Simulation summary

Formula & Symmetry & Method & Result \\
\hline
Fe₃Ni₂ & #166 & r2SCAN & E_f -0.01 eV atom⁻¹ \\
ZrNiGe & Pnma & r2SCAN & shear modulus μ 90 GPa; Young's modulus of elasticity 229 GPa \\